Computed values

## orthorhombic C12H12GdNaO12 in C2221, orthorhombic
r2SCAN+rVV10 results
magnetic moment: 0.2 μB/atom

## NiIr2 in Cmcm
r²SCAN results
avg. Bader charge (Ni): 0.28 e
avg. Bader charge (Ir): -0.14 e